orthorhombic LaAgGa (Pmma) by r2SCAN => plasma frequency ω_p 3.56 eV, square root of the mean-square Fermi velocity 4.31 ×10⁵ m/s, interconnect figure of merit ρλ 18.0 ×10⁻¹⁶ Ω m², minimum plasma frequency 2.84 eV, plasma frequency along the direction where it is highest 4.09 eV, resistivity × MFP along the best axis 13.6 ×10⁻¹⁶ Ω m²
NiGa2VO6 (C2/c) by r²SCAN+U => c-axis electron effective mass 2.3 m_e, effective electron mass along a* 49 m_e